First-principles data

| formula | case | functional | remark | result |
|---|---|---|---|---|
| amorphous Si3N4 with 4.3 NH2 and 4.3 NH per nm² | AsH3 adsorbed, 1.16 nm² cell, gas at 10 Pa | transition-state theory on HSE06-D3(BJ)//r²SCAN+rVV10 | not checked against measurements; one patch of a glass that a learned potential made; the slab has a lower form | log10 of the equilibrium fractional coverage by the intact molecule at 250 °C, ignoring reactions -6.7 |
| Ru(0001) (clean surface) | bis(ethylcyclopentadienyl)ruthenium adsorbed on a full inhibitor layer of butanal (bound by butanal → C4H7O* + ½ H2; 3.8 per nm²), cell footprint 1.57 nm², gas pressure set to 10 Pa | transition-state theory on rev-vdW-DF2//r²SCAN+rVV10 | not checked against measurements; with estimated vibrations | log10 of the equilibrium fractional coverage by the intact molecule at 250 °C, ignoring reactions -8.4 |
| a-Al2O3 with a surface OH coverage of 7.2 per nm² | MoOCl4 adsorbed on a full inhibitor layer of acetic acid (bound by AcOH + OH* → C2H3O2* + H2O; 5.4 per nm²), less one molecule per cell,, cell footprint 1.11 nm², gas pressure set to 10 Pa | transition-state theory on HSE06-D3(BJ)//r²SCAN+rVV10 | not checked against measurements; one patch of a glass that a learned potential made; the reference layer relaxed to a lower form; the slab has a lower form; with estimated vibrations | log10 of the equilibrium fractional coverage by the intact molecule at 400 °C, ignoring reactions -4.9 |
| W(110) (clean surface) | dichlorodimethylsilane adsorbed, cell footprint 1.13 nm², gas pressure set to 10 Pa | transition-state theory on optB88-vdW//r²SCAN+rVV10 | not checked against measurements | log10 of the equilibrium fractional coverage by the intact molecule at 250 °C, ignoring reactions -5.9 |
| methyl-terminated amorphous SiO2 with residual OH (2.8 Si-CH3 and 1.4 OH per nm²), a model of SiOCH | AsH3 adsorbed, cell footprint 1.45 nm², gas pressure set to 10 Pa | transition-state theory on rev-vdW-DF2//r²SCAN+rVV10 | not checked against measurements; one patch of a glass that a learned potential made; the slab may have a lower form | log10 of the equilibrium fractional coverage by the intact molecule at 250 °C, ignoring reactions -7.6 |
| Cu(111) (clean surface) | (cyclopentadienyl)tris(dimethylamido)hafnium adsorbed on a full inhibitor layer of 1,2,4-triazole (bound by triazole → C2H2N3* + ½ H2; 5.4 per nm²), cell footprint 1.48 nm², gas pressure set to 10 Pa | transition-state theory on rev-vdW-DF2//r²SCAN+rVV10 | not checked against measurements; with estimated vibrations | log10 of the equilibrium fractional coverage by the intact molecule at 250 °C, ignoring reactions -3.4 |
| bare TiN(100) | RuO4 adsorbed, 1.16 nm² cell, gas at 10 Pa | transition-state theory on rev-vdW-DF2//r²SCAN+rVV10 | not checked against measurements; the adsorbed molecule has a nearly broken bond | log10 of the equilibrium fractional coverage by the intact molecule at 250 °C, ignoring reactions 0.0 |
| a-HfO2 with a surface OH coverage of 6.7 per nm² | (cyclopentadienyl)tris(dimethylamido)hafnium adsorbed on a full inhibitor layer of trichloro(propyl)silane (bound by Si(nPr)Cl3 + H* → SiC3H7Cl2* + HCl; 2.5 per nm²), cell footprint 1.19 nm², gas pressure set to 10 Pa | transition-state theory on ωB97M-V//r²SCAN+rVV10 | not checked against measurements; one patch of a glass that a learned potential made; with estimated vibrations | log10 of the equilibrium fractional coverage by the intact molecule at 250 °C, ignoring reactions -7.1 |
| Mo(110) (clean surface) | bis(tert-butylimido)bis(dimethylamido)molybdenum adsorbed on a full inhibitor layer of ethanol (bound by EtOH → C2H5O* + ½ H2; 5.9 per nm²), less one molecule per cell,, cell footprint 1.54 nm², gas pressure set to 10 Pa | transition-state theory on optB88-vdW//r²SCAN+rVV10 | not checked against measurements; the reference layer relaxed to a lower form; with estimated vibrations | log10 of the equilibrium fractional coverage by the intact molecule at 250 °C, ignoring reactions -7.3 |